When hydrogen interstitial in melt-quenched amorphous InGaZnO₄ (270 K/ps) (averaged across sites) is calculated with HSE06 (remark: a learned potential made the glass; not checked against measurements; leaves out levels buried in the valence band, so may be too shallow; some of its traps are shallow in r2SCAN, and may ionise in a larger cell), the filled Kohn-Sham defect level relative to the conduction band minimum (charge -1, as a hydroxyl beside two trapped electrons) is -0.98 eV.